Calculated properties

Crystal  Space group  Theory  Volume [Å³/atom]
Sr3Zn6Ga3PbGe2  Fmm2, no. 42  DFT (PBEsol)  20.6